BLYP predicts that Te substituting for I (site 2 of 2) in a sheet of Bi2SSeI2 (1 in 12) has a M_tot per cell of 0.999 μ_B and a maximum atom-resolved spin moment of 0.406 μ_B.
DD-r2SCANH predicts that Si substituting for As in LiFeAs2O7 in C2 (1 in 6) has a M_tot per cell of 14 μ_B and a maximum atom-resolved spin moment of 4.293 μ_B.
DFT-PBEsol predicts that a Cd substitutional on Cu (site 1 of 2) in monoclinic Cu2NiSnO4 (copper nickel tin oxide) in P2/m (1 in 8) (remark: doubtful: the moment doesn't fit the electron count, so bands are partly filled on this k-mesh) has a M_tot per cell of 7.724 μ_B and a maximum atom-resolved spin moment of 1.499 μ_B.
DFT-PBEsol predicts that a Mo substitutional on Ti in ilmenite nickel titanium oxide in R-3 (1 in 8) (remark: not the ground state) has a M_tot per cell of 14 μ_B and a maximum atom-resolved spin moment of 1.492 μ_B.
rVV10 gives a Br substitutional on Se in orthorhombic MoSSe in Pnnm (1 in 8) (remark: doubtful) a M_tot per cell of 0.154 μ_B and a maximum atom-resolved spin moment of 0.033 μ_B.
PBEsol+D3(BJ) predicts that a Zn substitutional on Li in rhombohedral lithium hexafluoroantimonate(V) in R-3 (1 in 4) (remark: doubtful) has a M_tot per cell of 0.367 μ_B and a maximum atom-resolved spin moment of 0.033 μ_B.
rVV10 gives a N substitutional on O (site 2 of 2) in orthorhombic CaSn2O3 (calcium tin oxide) in Pnma (4.17% N) a M_tot per cell of 1 μ_B and a maximum atom-resolved spin moment of 0.449 μ_B.
DFT-PBEsol predicts that a Mn substitutional on Zn (site 1 of 2) in triclinic BeCd3Zn2Te6 (beryllium cadmium zinc telluride) in P1 (1 in 4) has a M_tot per cell of 5 μ_B and a maximum atom-resolved spin moment of 4.244 μ_B.
B3LYP predicts that a Cl substitutional on O (site 4 of 4) in monoclinic SrTiP2O8 in C2/c (6.25% Cl) has a M_tot per cell of 1 μ_B and a maximum atom-resolved spin moment of 0.771 μ_B.
DFT-r2SCAN gives Ru substituting for V in YVO4 in I41/amd (1 in 6) a M_tot per cell of 1.001 μ_B and a maximum atom-resolved spin moment of 0.685 μ_B.
PBEsol+SOC gives a Ti substitutional on Ir in cubic NaBaIrH6 (sodium barium iridium hydride) in F-43m (1 in 4) a M_tot per cell of 1 μ_B, a maximum atom-resolved spin moment of 0.737 μ_B and a maximum magnitude of the site-projected orbital moment of 0.028 μ_B.
DFT-PBEsol gives a Ti substitutional on Zn in chalcopyrite zinc germanium diarsenide in I-42d (1 in 8) a M_tot per cell of 1.926 μ_B and a maximum atom-resolved spin moment of 1.055 μ_B.
r2SCAN+D3(BJ)-ATM gives an Y substitutional on Nb in rhombohedral potassium niobium oxide in R3m (1 in 7) a M_tot per cell of 2 μ_B and a maximum atom-resolved spin moment of 0.213 μ_B.
vdW-DF2 predicts that an Au substitutional on Se in beta-indium(II) selenide in P6_3/mmc (1 in 16) (remark: doubtful: the moment doesn't fit the electron count, so bands are partly filled on this k-mesh) has a M_tot per cell of 0.779 μ_B and a maximum atom-resolved spin moment of 0.066 μ_B.
DFT-PBEsol gives a Sr substitutional on Ba in orthorhombic BaPdNiO4 (barium palladium nickel oxide) in Imma (1 in 4) (remark: doubtful: the moment doesn't fit the electron count, so bands are partly filled on this k-mesh) a M_tot per cell of 7.866 μ_B and a maximum atom-resolved spin moment of 1.435 μ_B.
DD-RSH-CAM predicts that an Au substitutional on W in tetragonal tungstic oxide in P4/ncc (1 in 8) has a M_tot per cell of 1 μ_B and a maximum atom-resolved spin moment of 0.885 μ_B.